Compound	Symmetry	Case	Theory	Remark	Result
an O vacancy with added F near the interface of Al2O3 on GaN(0001)	-	1.1 Å into the amorphous Al2O3 from interface 1, the Ga face, (0001), of GaN against Al2O3	TASK	one site in one model; a metastable level in HSE06; its depth differs with its charge; the same calculation in HSE06 missed its lab check	(0/-1) charge transition level above the VBM of GaN 2.53 eV
monoclinic HfO2	P21/c, no. 14	silicon substituting for hafnium next to carbon substituting for oxygen, O site in a shell of 4 Hf, mean radius 2.20 Å, charge states +2 and +1 with net moments of 0 μB and 1 μB respectively, the +2 state being metastable	DD-r2SCAN	it has rearranged away from the named sites; one charge is never the lowest (negative U)	offset ΔQ of the potential energy curve minima for charge states +2 and +1 2.82 amu^½ Å; max. atomic displacement, +2/+1 0.15 angstrom
AlN	-	cadmium substituting for aluminum, charge 0, spin 1/2, about C3v symmetry, nucleus: N with 4 Al at 1.91 to 1.92 Å, 5.22 Å from the atom with the most spin	HSE06	-	isotropic ¹⁴N hfcc 2.30 MHz; ¹⁴N dipolar HFCC A_dip (A∥ = A_iso + 2A_dip) 0.71 MHz; ¹⁴N quadrupole coupling constant e²qQ/h 0.17 MHz; EFG asymmetry parameter η 0.00; net unpaired spin inside the atomic Voronoi polyhedron 0.013 electrons; s contribution to the site's PAW-sphere spin magnetisation 0.001 electrons
SiO2(101) (α-cristobalite) with 4.9 F nm⁻²	-	ligand transfer F* + Htfac → tfac* + HF (tfac = trifluoroacetylacetonate), which hands tfac to a top Si atom (originally bonded to 3 O and 1 F), surface unit cell of 1.63 nm²	RPBE//r2SCAN+rVV10	r2SCAN+rVV10 missed its lab check on barriers; the product has a lower form	overall energy barrier, desorption included (largest energy rise from any state to any later state) 1.87 eV
bare W(110) surface	-	band of the C-O stretch of O bonded to C and two W (the higher in wavenumber of 2 such; one mode per cell) at the reacting site after the step Mo(CO)6 → Mo(CO)5* + CO*, 1.1 nm² supercell	rev-vdW-DF2	such values missed their lab check in r2SCAN+rVV10; the product may have lower forms	harmonic vibrational wavenumber ν̃ 1355 1/cm
dissociation of adsorbed H2O into adsorbed OH and H on (CH3)3CN-precovered Mo(110) (2.9 (CH3)3CN per nm²)	-	1.75 nm² surface supercell	RPBE//rev-vdW-DF2	-	activation energy from the adsorbed reactant 0.41 eV; reverse Ea relative to isolated adsorbed products 1.74 eV
wurtzite ZnO containing 16.7 at.% cobalt relative to total cations	-	fully relaxed, single Zn40Co8O48 SQS	r2SCAN+rVV10	-	mean net Bader charge of Zn 1.29 e; mean net Bader charge of Co 1.28 e; mean net Bader charge of O -1.29 e
ZnSe	-	argon interstitial defect, chemical potentials referenced to the elemental phases	rev-vdW-DF2 with HSE06 band edges	a lower state may be missing; not checked against measurements	E_form (EF at midgap) 3.69 eV; preferred defect charge q with the electron chemical potential at mid-gap 0.00 e